Mg₃Pd₄Sb (R-3m), neutral Sb vacancy, 32-atom cell / rVV10 / density of states N(E) averaged over approximately EF ± 0.4 eV: 0.395 states/eV per atom
Ta3ZnC2 (P63/mmc), B substituting for C, 1 in 16 / r2SCAN+SOC / density of states N(E) averaged over approximately EF ± 0.4 eV: 0.355 states/eV per atom
La₃Co₂Ge₄ (C2/m), substitutional As impurity at the Ge site (3-fold site), 1 in 12 / DFT (PBEsol) / density of states N(E) averaged over approximately EF ± 0.4 eV: 0.666 states/eV per atom
Hf₆C₅ (R-3m), neutral native Hf interstitial, 33-atom cell / r2SCAN+SOC / density of states N(E) averaged over approximately EF ± 0.4 eV: 0.411 states/eV per atom
ZrTiMoCu (F-43m), substitutional Cr impurity at the Ti site, 1 in 8 / DFT (r2SCAN) / density of states N(E) averaged over approximately EF ± 0.4 eV: 0.739 states/eV per atom / degree of spin polarisation around EF: 7.82 % / maximum site-projected spin moment: 3.053 Bohr magnetons
Ti₃TaWC₅ (R3m) / DFT (r2SCAN) / density of states N(E) averaged over approximately EF ± 0.4 eV: 0.284 states/eV per atom
Ag9Cu3Sn4 (Pm), neutral Ag vacancy (site 2 of 9), 32-atom cell / DFT (r2SCAN) (remark: doubtful: the k-mesh, or the interpolation on it, may be too coarse) / density of states N(E) averaged over approximately EF ± 0.4 eV: 0.291 states/eV per atom
LaAg₃Zn₂ (P6/mmm), neutral La-on-Ag antisite defect, 36-atom cell / DFT (r2SCAN) / density of states N(E) averaged over approximately EF ± 0.4 eV: 0.504 states/eV per atom
Zr3N (R-3c) / DFT (PBEsol) / density of states N(E) averaged over approximately EF ± 0.4 eV: 0.790 states/eV per atom
Mg₅Ni (P-62m), substitutional Sn impurity at the Mg site (next to 10 Mg and 2 Ni), 1 in 30 / SOGGA / density of states N(E) averaged over approximately EF ± 0.4 eV: 0.406 states/eV per atom
Cu₃Ru₃Nb₂ (P-3m1) / OFR2 / density of states N(E) averaged over approximately EF ± 0.4 eV: 0.590 states/eV per atom
ScAuZnIn (F-43m) / DFT (r2SCAN) / density of states N(E) averaged over approximately EF ± 0.4 eV: 0.323 states/eV per atom
IrCoNi4Al6 (I4mm), neutral Ni-on-Al antisite (next to 6 Al, 2 Co, 2 Ir and 4 Ni), 24-atom cell / TM / density of states N(E) averaged over approximately EF ± 0.4 eV: 0.601 states/eV per atom
Sc₂Pt₂In (P4/mbm), neutral Sc vacancy, 30-atom cell / r2SCAN+D3(BJ)+SOC / density of states N(E) averaged over approximately EF ± 0.4 eV: 0.591 states/eV per atom
NbMn₈Ru₃ (P3m1), neutral Mn-on-Ru antisite defect (next to 12 Mn, 1 Nb and 3 Ru), 36-atom cell / DFT (PBEsol) / density of states N(E) averaged over approximately EF ± 0.4 eV: 1.119 states/eV per atom / degree of spin polarisation around EF: 1.17 % / net spin magnetisation per cell: 0.741 Bohr magnetons / maximum site-projected spin moment: 2.191 Bohr magnetons
famatinite Cu3SbS4 (I-42m), In substituting for Sb, 1 in 4 / DFT (PBEsol) / density of states N(E) averaged over approximately EF ± 0.4 eV: 0.410 states/eV per atom